DFT results

Na$_4$SrSb$_2$ (R$\bar{3}$m) | r2SCAN+rVV10 | magnetic moment 0.00 μB/atom
LiMg$_4$Sb$_3$ (P$\bar{3}$1m) | r2SCAN+rVV10 | magnetic moment 0.00 μB/atom
ordered GeI$_{0.5}$Cl$_{1.5}$ (Pm) | r2SCAN | magnetic moment 0.00 μB/atom
BiCuBr (R-3m) | r2SCAN+rVV10 | magnetic moment 0.00 μB/atom
SrBiAs (P21/m) | r2SCAN | magnetic moment 0.00 μB/atom
NaGa2 (P6/mmm) | r2SCAN | magnetic moment 0.00 μB/atom
PdSeS (P2$_1$/c) | rev-vdW-DF2 | magnetic moment 0.00 μB/atom
Cu$_3$TiTe$_4$ (P$\bar{4}$3m) | r2SCAN+rVV10 | magnetic moment 0.00 μB/atom